Calculated properties

| Formula | Case | Theory | Remark | Result |
|---|---|---|---|---|
| the reaction NH3* → NH2* + H* on Ru(0001) precovered with 1.9 (MeCp) per nm² | 1.59 nm² cell | rev-vdW-DF2 | this method missed its lab check on clean surfaces' barriers; any barrier to entering the layer is left out | energy of the activated complex relative to the reactant in the gas phase 0.20 eV |
| splitting of surface-bound HCOOH into surface-bound CHOH and O on the molybdenum (321) surface already carrying 2.4 cyclopentadienyl ligands per square nanometer | supercell area of 1.67 nm² | optB88-vdW//rev-vdW-DF2 | the same calculation in rev-vdW-DF2 missed its lab check on clean surfaces' barriers; the layer has a lower arrangement that the search missed; any barrier to entering the layer is left out | energy of the activated complex relative to the reactant in the gas phase -1.53 eV |
| the reaction Rh(CH2CHCH2)(CO)2* → Rh(CH2CHCH)(CO)2* + H* on Rh(211) precovered with 7.5 CO per nm² | 1.07 nm² cell | rev-vdW-DF2 | this method missed its lab check on clean surfaces' barriers; the barrier may be too high, as the path starts above the reactants' lowest state; the layer rearranges into a higher form than its reference, and a lower one may exist | energy of the activated complex relative to the reactant in the gas phase -1.84 eV |
| O2_ads → 2 O_ads on Ir(111) (preadsorbed Cp, 1.2 nm⁻²) | supercell area of 1.61 nm² | rev-vdW-DF2 | this method missed its lab check on clean surfaces' barriers; any barrier to entering the layer is left out | energy of the activated complex relative to the reactant in the gas phase -1.51 eV |
| reaction Co(acac)2* → Co(CH3C(O)CHC(CH2)O)(acac)* + H* on Si-terminated CoSi2(111) precovered with 6.1 Co per nm² | 1.49 nm² cell, acac: acetylacetonate | r2SCAN+rVV10//rev-vdW-DF2 | the same calculation in rev-vdW-DF2 missed its lab check on clean surfaces' barriers; may be bound too weakly, as this method favours another spin | energy of the activated complex relative to the reactant in the gas phase -2.59 eV; ΔEa,app (covered − clean), with gas-phase reference states -1.10 eV |
| H transfer to the surface (SiH3CH3* → SiH2CH3* + H*) on the Si-terminated (112) slab of tetragonal MoSi2 with a preadsorbed F layer of 16.9 atoms nm⁻² | supercell area of 1.24 nm² | optB88-vdW//rev-vdW-DF2 | the same calculation in rev-vdW-DF2 missed its lab check on clean surfaces' barriers; the layer has a lower arrangement that the search missed; the surface itself rearranges; the layer rearranges into a higher form than its reference, and a lower one may exist; may include a further rebuilding of the surface; only an estimate, as no saddle converged | energy of the activated complex relative to the reactant in the gas phase 1.07 eV |
| Si2H6(ads) → SiH3SiH2(ads) + H(ads) on Si-terminated Mo3Si(110), N(CH3)2-precovered at 3.7 nm⁻² | supercell area of 1.35 nm² | RPBE//rev-vdW-DF2 | the saddle has no imaginary mode on a rigid slab; the layer rearranges into a higher form than its reference, and a lower one may exist; the search may have missed a lower arrangement of the layer | energy of the activated complex relative to the reactant in the gas phase -0.21 eV; ΔEa,app (covered − clean), with gas-phase reference states 0.40 eV |